Simulation summary

When Fe2CrF7 in C2/m is calculated with r2SCAN+U, the enthalpy of formation is -2.64 eV per atom.

When Na2ZnTiO4 in P21 is calculated with r2SCAN, the enthalpy of formation is -2.39 eV per atom.

When TlHgF3 in R3c, rhombohedral is calculated with r2SCAN, the enthalpy of formation is -1.73 eV per atom.

When CsK2P in P-3m1, trigonal is calculated with r2SCAN+rVV10, the enthalpy of formation is -0.36 eV per atom.